| Formula | System | Functional | Remark | Result |
|---|---|---|---|---|
| *Ru(CH2CHCH2)2 → *Ru(CH2CHCH2)(CH2CHCH) + *H over Ru(0001) | - | optB88-vdW//rev-vdW-DF2 | the same calculation in rev-vdW-DF2 missed its lab check | activation energy from the adsorbed reactant 0.30 eV |
| reaction Ir(hfac)(CO)2* → Ir(CO)2* + hfac* on Ir(211) precovered with 5.5 H per nm² | 1.82 nm² cell, hfac: hexafluoroacetylacetonate | r²SCAN+rVV10//rev-vdW-DF2 | the same calculation in rev-vdW-DF2 missed its lab check on clean surfaces' barriers | activation energy from the adsorbed reactant 0.37 eV; TS energy vs. gas-phase reactant -3.35 eV; transition-state destabilisation relative to the clean surface, both energies referenced to the gas (positive = less stable) 1.32 eV |
| HCOOH* dissociation to HCOO* + H* on (CH3)3CN/Mo(321) with 3.0 (CH3)3CN species/nm² | slab cell with a surface area of 1.67 nm² | r²SCAN+rVV10//rev-vdW-DF2 | the same calculation in rev-vdW-DF2 missed its lab check on clean surfaces' barriers; the layer rearranges into a lower form than its reference; the layer has a lower arrangement that the search missed; counts from the reactant's rearranged layer; the search may have missed a lower arrangement of the layer | activation energy from the adsorbed reactant 0.45 eV |
| dissociation of adsorbed CH3NH2 into adsorbed CH3 and NH2 on the (110) surface of tetragonal MoSi2, Mo/Si-terminated | - | r²SCAN+rVV10//rev-vdW-DF2 | the same calculation in rev-vdW-DF2 missed its lab check | activation energy from the adsorbed reactant 2.48 eV; TS energy vs. gas-phase reactant 1.05 eV |
| dissociation of adsorbed H2O into adsorbed OH and H on the Rh(211) surface precovered with 1.7 MeCp ligands per nm² | slab cell with a surface area of 1.78 nm² | optB88-vdW//rev-vdW-DF2 | the same calculation in rev-vdW-DF2 missed its lab check on clean surfaces' barriers; the layer rearranges into a lower form than its reference; the layer has a lower arrangement that the search missed; counts from the reactant's rearranged layer | activation energy from the adsorbed reactant 0.64 eV |
| dissociation of adsorbed Si2Cl6 into 2 SiCl3* on Ni/Si-terminated NiSi(111) precovered with 1.7 CH2CHCH2 nm⁻² | slab cell with a surface area of 1.16 nm² | optB88-vdW//rev-vdW-DF2 | the same calculation in rev-vdW-DF2 missed its lab check on clean surfaces' barriers; the layer rearranges into a higher form than its reference, and a lower one may exist; DFT didn't follow the whole path | activation energy from the adsorbed reactant 1.22 eV; TS energy vs. gas-phase reactant 0.38 eV |
| elementary step Ta(CH3)3Cl2* → Ta(CH3)3Cl* + Cl* on the Cl-precovered (7.2 per nm²) Al-terminated Al3Ta(110) surface | slab cell with a surface area of 1.4 nm² | rev-vdW-DF2 | this method missed its lab check on clean surfaces' barriers; the surface itself rearranges; the layer rearranges into a lower form than its reference; the layer has a lower arrangement that the search missed; the barrier may be far too high, as the path may not begin at the reactant's lowest pose; counts from the reactant's rearranged layer; may include a further rebuilding of the surface; only an estimate, as no saddle converged | activation energy from the adsorbed reactant 1.76 eV |
| reaction Al(N(CH3)2)2* → Al(N(CH3)2)* + N(CH3)2* on Al-terminated Ni2Al3(10-11) | - | r²SCAN+rVV10//rev-vdW-DF2 | the same calculation in rev-vdW-DF2 missed its lab check | activation energy from the adsorbed reactant 0.87 eV |
| *CH3CC → *CH2CC + *H on the Hf/N-terminated HfN(100) facet | - | RPBE//rev-vdW-DF2 | - | activation energy from the adsorbed reactant 1.26 eV |
| the reaction CHCHCHCHCHCCHCH* → CHCHCCHCH* + CHCHCH* on Al/Cu-terminated η2-CuAl(001) (axes b < c < a) | - | optB88-vdW//rev-vdW-DF2 | the same calculation in rev-vdW-DF2 missed its lab check; the surface itself rearranges | activation energy from the adsorbed reactant 1.14 eV |
| surface reaction SiH_ads → H_ads + Si_ads on the mixed Co–Si termination of CoSi2(110) | - | r²SCAN+rVV10//rev-vdW-DF2 | the same calculation in rev-vdW-DF2 missed its lab check | activation energy from the adsorbed reactant 0.77 eV |
| decomposition of SiCl2I* to SiClI* and Cl* on the Sc/Si-terminated (010) surface of ScSi indexed with c < a < b | - | RPBE//rev-vdW-DF2 | - | activation energy from the adsorbed reactant 0.11 eV |
| reaction AlH(N(CH3)2)* → Al(N(CH3)2)* + H* on Al-terminated D023-ZrAl3(110) | - | RPBE//rev-vdW-DF2 | - | activation energy from the adsorbed reactant 0.68 eV |
| SiHF* → SiH* + F* on Si-terminated HfSi(210) (b < c < a) | - | RPBE//rev-vdW-DF2 | - | activation energy from the adsorbed reactant 0.11 eV |
| splitting of chemisorbed CH3CH(CH2)NH2 into adsorbed CH2CH(CH2)NH2 and a hydrogen adatom on Al-terminated NiAl(100) | - | RPBE//rev-vdW-DF2 | - | activation energy from the adsorbed reactant 1.66 eV |
| the reaction Sc(Me-amd)3* → Sc(CH3NC(CH3)NCH2)(Me-amd)2* + H* on Al/Sc-terminated Al3Sc(111) precovered with 6.9 CH3 per nm² | 2.03 nm² cell, Me-amd: N,N'-dimethylacetamidinate | RPBE//rev-vdW-DF2 | the reactant is unbound in this method, so this means little | activation energy from the adsorbed reactant 1.79 eV |
| reaction Al(C2H5)(dmap)* → Al(C2H5)* + dmap* on Al/Cu-terminated θ-CuAl2(101) | dmap: 1-dimethylamino-2-propoxide | RPBE//rev-vdW-DF2 | - | activation energy from the adsorbed reactant 1.23 eV |
| the reaction SiH2I2* → SiHI2* + H* on Si-terminated Mo3Si(110) precovered with 3.7 N(CH3)2 per nm² | 1.35 nm² cell | optB88-vdW//rev-vdW-DF2 | the same calculation in rev-vdW-DF2 missed its lab check on clean surfaces' barriers; the layer rearranges into a higher form than its reference, and a lower one may exist; the search may have missed a lower arrangement of the layer | activation energy from the adsorbed reactant 0.29 eV; reverse Ea relative to isolated adsorbed products 0.33 eV; transition-state destabilisation relative to the clean surface, both energies referenced to the gas (positive = less stable) 0.65 eV |
| reaction Al(C2H5)2(EtCp)* → Al(C2H5)(EtCp)* + C2H5* on Al-terminated RuAl(100) | - | r²SCAN+rVV10//rev-vdW-DF2 | the same calculation in rev-vdW-DF2 missed its lab check; an adsorbate's ring lies on the surface, and has nearly left its metal | activation energy from the adsorbed reactant 0.86 eV |